ωB97M-V/SMD//B3LYP-D4 with no outer waters predicts that the aqueous conversion of [Bi(NH3)(H2O)7]³⁺ (dodecahedral, singlet) to [Bi(NH3)(H2O)6]³⁺ (pentagonal bipyramidal, singlet) (balanced by liquid water) (remark: not checked against measurements) has a standard free energy change ΔG° at 25 °C of 5.6 kJ/mol.
PBE0-D3(BJ) on r2SCAN+rVV10 geometries gives the reaction Si-N + HF → Si-F + H-N of one molecule with one Si-N bond in hydrogenated amorphous silicon carbon nitride (SiCN:H) with 21 at.% H (model composition Si46N32C26H28) (lowest found in a search over such bonds) (remark: barely checked against measurements; the glass is a bond-switching model; this glass's gap and easiest reactions may be those of defects; probably about 0.2 eV too low, to judge by coupled cluster on molecules) a TS energy (relative to the isolated molecule and bare glass) of -0.16 eV.
transition-state theory on r2SCAN+rVV10 gives the reaction Al(CH3)3(g) + H* → Al(CH3)2* + CH4(g) (exchange with a surface group; the molecule's C atom bonds to the surface group's H atom, and the rest of the molecule stays on the surface) at a surface N atom on H-covered GaN(000-1) (H on three top atoms in four, 1.05 nm² cell) (remark: not checked against measurements) a log10 of the reaction rate per free site in s⁻¹ from the gas at 1 Torr and 700 °C of 3.9, a log10 of the reaction rate per free site in s⁻¹ from the gas at 1 Torr and 900 °C of 3.2, a log10 of the reaction rate per free site in s⁻¹ from the gas at 1 Torr and 1100 °C of 2.7, a log10(k/s⁻¹) from the adsorbed state at 700 °C of 6.6, a log10(k/s⁻¹) from the adsorbed state at 900 °C of 7.8 and a log10(k/s⁻¹) from the adsorbed state at 1100 °C of 8.6.
r2SCAN gives bulk InAs (F-43m) in which 3.12% of the indium sites are occupied by beryllium (impurity density 5.6×10²⁰ cm⁻³) (periodic array of neutral dopants, at the undoped r2SCAN+rVV10 lattice, no spin-orbit coupling) (remark: not checked against measurements) an rms hole–impurity matrix element times supercell volume at momentum transfer 0.52 Å⁻¹, 0.24 eV from the band edge of 37 eV Å³.
rev-vdW-DF2 gives Al(acac) adsorbed on Ni(111) (acac: acetylacetonate) an adsorbate net charge from Bader charge analysis of 1.06 e, a Δφ on adsorption at 0.85 nm² per adsorbate of -1.53 eV and a highest adsorbate normal-mode frequency (harmonic approximation) of 3119 cm^-1.
rev-vdW-DF2 predicts that a layer of adsorbed N(CH3)2 on N-terminated ε-TaN(10-11) (1.12 nm² cell) (remark: a forced packing, past saturation) has a work function of the adsorbate-covered surface at 6.3 per nm² of 3.41 eV, a Δq_Bader per adsorbate (mean, negative for electron gain) at 6.3 nm⁻² of -0.53 e, a work function of the adsorbate-covered surface at 7.1 per nm² of 3.62 eV and a Δq_Bader per adsorbate (mean, negative for electron gain) at 7.1 nm⁻² of -0.54 e.
r2SCAN with semicore states gives an O atom (bonded to 1 In and 3 Zn at 1.89 to 2.11 Å) in InGaZnO4 quenched into the amorphous state at 270 K ps⁻¹ (defect-free, quenched sample 7) (remark: such values missed their lab check; a learned potential made the glass) a ¹⁷O NMR quadrupolar coupling parameter C_Q of -2.11 MHz.
LC-ωPBE-D3(BJ)/SMD//B3LYP-D4 gives the aqueous cleavage of the Ge-Ge bond of GeH2(GeH3)-GeH3 (a cluster model of germanium) by HO2⁻ (keeping its O-O bond) (3 further explicit waters, etchant at 1 mol/L, direct path with no adduct) (remark: this method missed its lab check; the change with temperature is unreliable; ωB97M-V's barriers for Ge and SiGe are far above those from measured etch rates) a base-10 logarithm of the per-bond Eyring rate in s⁻¹ at 80 °C and an etchant concentration of 1 mol L⁻¹ of -5.6.
PBEsol on r2SCAN geometries predicts that slip by 1/2[1-11] on the (110) plane in RhAl in Pm-3m (under 2% compressive biaxial strain in the plane) (remark: not checked against measurements; the energy rises all the way to the end) has an unstable stacking fault energy γ_usf with relaxation only normal to the slip plane of 1149 mJ/m².
r2SCAN+rVV10 gives wurtzite Al0.67Sc0.33N with B on 8.33% of the cation sites (stress-free, one quasi-random Al28Sc16B4N48 cell, single domain) (remark: this method missed its lab check) a piezoelectric modulus d33 of 20.3 pm/V, a piezoelectric modulus d31 of -7.3 pm/V, a piezoelectric modulus d15 of -2.6 pm/V and a d33,f with in-plane substrate clamping, along c of 10.96 pm/V.
r2SCAN gives an oxygen vacancy in a stack of (010)-oriented monoclinic HfO2 between two Mo(110) electrodes (7.1 Å from the electrode's outer plane at interface 2, in the monoclinic HfO2, at a site bonded to 3 Hf, 9.4×10¹³ per cm²) (remark: one site in one model; not checked against measurements) an E_f(EF,electrode) relative to molecular O2 of 6.81 eV, a scavenging energy for moving this site's O to an interstitial site inside the electrode (negative = favourable) of 6.04 eV and an O transfer energy from this site to the nearer interface (negative = favourable) of 1.89 eV.
optB88-vdW//rev-vdW-DF2 gives an adsorbed layer of 1,3-C6H8 on Rh(111) (1.01 nm² cell, chd: 1,3-cyclohexadiene) (remark: not checked against measurements) a mean adsorption energy per adsorbate at 1.0 per nm² (negative values mean binding) of -2.30 eV, a mean adsorption energy per adsorbate at 2.0 per nm² (negative values mean binding) of -2.15 eV and a mean adsorption energy per adsorbate at 3.0 per nm² (negative values mean binding) of -2.04 eV.